GaBPAs in R3m by PBEsol → unit cell dimension a 3.580 Å, c-axis length 18.11 Å